According to PET-OMAD-S (machine-learned potential), Sn3SeTe2 in P-3m1 ((0001) in-plane biaxial strain of -1.2%) (remark: without LO-TO splitting) has a highest-frequency Γ mode without LO–TO splitting of 138 cm-1. As measured, AgF (Fm-3m) has a zone-centre TO phonon of 176 cm⁻¹ (low temperature). According to SCAN, NaCl-type silver fluoride (remark: without LO-TO splitting) has a highest-frequency Γ mode without LO–TO splitting of 193 cm-1. According to DFT (PBEsol), a two-dimensional crystal of ordered W0.5Mo0.5Te2 (remark: without LO-TO splitting) has a highest-frequency Γ mode without LO–TO splitting of 287 cm-1. At the Stillinger-Weber (force field) level, a two-dimensional crystal of ordered W0.5Mo0.5Se2 (in-plane εxx = εyy = +2%) (remark: without LO-TO splitting) shows a highest-frequency Γ mode without LO–TO splitting of 392 cm-1.